Computed values

N2OZr2 (space group Iba2), pair: N O
functional: PET-MAD, in a cluster expansion on structures that the potential relaxed and DFT didn't
anti-site defect concentration at T = 1000 K (MLIP-trained CE): 66.7 %
E_ord (MLIP-CE): 14 meV atom⁻¹